Calculated properties

[r²SCAN+U] BaCrO6W [C2]: electron eff. mass (16° off the (100) normal) = 3.6 m_0, electron mass parallel to the b-axis = 12 m_0, me* (16° from [001]) = 18 m_0
[r²SCAN+rVV10] C2H8NO6P [P2_1/c]: electron mass parallel to the b-axis = 27 m_0, electron effective mass at 15° from the normal to the ab plane = 39 m_0